Simulation summary

- ordered In0.5Ga0.5Se [P-3m1], two-dimensional crystal, 1 layer: LDA (remark: doubtful) E_vac − E_CBM 4.79 eV
- WNbS3Se [Cm]: LDA (remark: doubtful: it includes the strain energy of another functional's geometry) E_form -1.00 eV atom⁻¹
- IrNbTa2 [Fm-3m]: PET-OMAD-S (machine-learned potential) E_form -0.36 eV atom⁻¹
- GaCs4B3Se12 [P1]: GGA-PBE volume per atom 31.9 Å3/atom